Computed values

With r2SCAN meta-GGA, we obtain for a vanadium atom occupying a Si lattice site in 4H-silicon carbide (P6<sub>3</sub>mc) (4H, q = +1, Si site (4 × C at 1.89–1.90 Å)) (remark: such values missed their lab check) a carbon 1s initial-state chemical shift in binding energy, referenced to the perfect lattice and averaged over the 3 atoms in the lower-valued of 2 distinct sets lying 1.9 Å from the centre of the defect of 0.72 eV and an initial-state C 1s core-level shift (CLS, binding-energy scale) from pristine bulk for one atom in the shell 1.9 Å from the defect center, higher in value of the shell's 2 site classes of 0.78 eV.